First-principles data

At the r2SCAN level, intermetallic HfMoZn$_4$ in F$\bar{4}$3m shows a 5d-projected local density of states at the Fermi level per eV per hafnium atom of 0.35, a 4d-projected local density of states at the Fermi level per eV per molybdenum atom of 1.32 and a 3d-projected local density of states at the Fermi level per eV per zinc atom of 0.013.
According to r²SCAN+rVV10, C18H24CdN10O6 in P-1 has a modulus of rigidity of 7.8 GPa, a Young's modulus E of 20.5 GPa, a Poisson coefficient of 0.32, a volumetric mass density of 1.81 g cm⁻³, a bulk modulus of 16.3 GPa and an elastic anisotropy (universal index) of 1.5.
At the HSE06 level, Ca3Al2Ge3 in Pnma shows a calculated VBM–CBM gap of 0.00 eV.
At the r2SCAN level, intermetallic CrPt$_6$Al in P4/mmm shows an elastic constant C$_{11}$ of 329 GPa, an elastic constant C$_{12}$ of 198 GPa, an elastic constant C$_{13}$ of 194 GPa, an elastic constant C$_{33}$ of 338 GPa, an elastic constant C$_{44}$ of 105 GPa and an elastic constant C$_{66}$ of 113 GPa.